According to r2SCAN, tantalum trialuminide (space group I4/mmm) (D022 structure, in biaxial tension in (100), equal strains in the plane, free along its normal) (remark: not checked against measurements; in r2SCAN an instability sets in before the peak) has an ideal biaxial strength (first maximum of the true stress) of 16.7 GPa, a biaxial engineering strain ε_peak corresponding to the peak stress of 10 % and an ideal strength normalized by the biaxial modulus of 0.056.
At the PBEsol level, aluminum arsenide (space group F-43m) (in biaxial tension in (110), equal strains in the plane, free along its normal) (remark: not checked against measurements) shows an ideal biaxial strength (first maximum of the true stress) of 13.5 GPa and a biaxial engineering strain ε_peak corresponding to the peak stress of 18 %.